Simulation summary

[DFT-PBEsol] Sr2HfZrO6 (C2/m, #12), neutral Li interstitial defect, 30-atom cell: maximum displacement of a host atom from its unrelaxed position = 0.391 Å
[DFT-PBE] δ-MoN (P63mc), neutral N interstitial, 32-atom cell: maximum displacement of a host atom from its unrelaxed position = 0.356 Å
[DFT-PBEsol] rock salt ZrC, neutral N interstitial defect, 32-atom cell: maximum displacement of a host atom from its unrelaxed position = 0.580 Å
[DFT-r2SCAN] CdO (Fm-3m), neutral Cu interstitial, 32-atom cell: maximum displacement of a host atom from its unrelaxed position = 0.372 Å
[DFT-r2SCAN] Ga4Al2N5P (P3m1, #156), neutral vacancy on the Al sublattice (next to 1 N), 36-atom cell: maximum displacement of a host atom from its unrelaxed position = 0.656 Å
[DFT-PBEsol] Zn3S2Se (P3m1, #156), neutral Li interstitial defect, 36-atom cell: maximum displacement of a host atom from its unrelaxed position = 0.184 Å
[DFT-PBEsol] ZnSe (I-4m2, #119), neutral Zn self-interstitial, under +1.2% of biaxial strain in the (001) plane, 32-atom cell: maximum displacement of a host atom from its unrelaxed position = 0.127 Å
[DFT-PBEsol] Ba2GaTaO6 (P4/mmm, #123), neutral H interstitial defect, 30-atom cell: maximum displacement of a host atom from its unrelaxed position = 0.270 Å
[DFT-PBEsol] Al3NP2 (P3m1), neutral Li interstitial, 24-atom cell: maximum displacement of a host atom from its unrelaxed position = 0.155 Å
[DFT-PBE] Hf3ZrO8 (I-42m, #121), neutral vacancy on the O sublattice (next to 1 Hf and 1 Zr), 24-atom cell: maximum displacement of a host atom from its unrelaxed position = 0.091 Å
[DFT-PBE] In4GaP2As3 (Cm), neutral H interstitial, 30-atom cell: maximum displacement of a host atom from its unrelaxed position = 0.521 Å
[DFT-PBE] fcc Ru, neutral N interstitial defect, 27-atom cell: maximum displacement of a host atom from its unrelaxed position = 0.103 Å